First-principles data

rev-vdW-DF2 predicts that the reaction Rh(EtCp)(cod)* + O* → Rh(EtCp)* + cyclo[CH(O)CH2CH2CHCHCH2CH2CH]* on Rh(100) (cod: 1,5-cyclooctadiene) (remark: this method missed its lab check; an adsorbed state has a lower form, perhaps behind a barrier; only an estimate, as no saddle converged) has an activation barrier from the separately adsorbed reactants of 3.50 eV.
RPBE//rev-vdW-DF2 predicts that the elementary step HCOOH* + Cl* ⟶ HCOO* + HCl* on Cl-precovered Ir(111) at 7.8 Cl per nm² (1.03 nm² of surface per periodic cell) (remark: the search may have missed a lower arrangement of the layer) has an activation barrier from the separately adsorbed reactants of 1.77 eV and a reverse activation barrier from the separately adsorbed products of 1.26 eV.